Calculated properties

Calculations on Ca$_{3}$MgF$_{8}$ (space group Pm-3m) with hybrid DFT (HSE06) (remark: doubtful: the cell and its end members may not have kept one structure) yield an E$_{mix}$ (ref. CaF$_{2}$ and MgF$_{2}$, both Fm-3m) of 35.65 meV atom⁻¹.